Task: estimate the r2SCAN+rVV10 result for As2 Os2 Se1 Te1 (P2_1, #4).
Answer: atomic volume 19.0 Å³ per atom

Q: What does HSE06 (on a learned potential's structures, which DFT didn't relax again where its forces were small, with any size correction from that potential's own relaxations, and in HSE06's lattice) give for F1 Fe1 O4 S1 (C2/c, #15)?
A: The HSE06 hydrogen interstitial migration energy for three-dimensional diffusion is 0.64 eV.

Task: estimate the r2SCAN+rVV10 result for the Mg2 Mn1 N2(110) surface (Immm, #71).
Answer: surface energy per unit area 1.91 J m⁻²

Task: estimate the HSE06 result for Ge1 Ni6 Se2 (P-62m, #189).
Answer: ΔH_f -0.32 eV/atom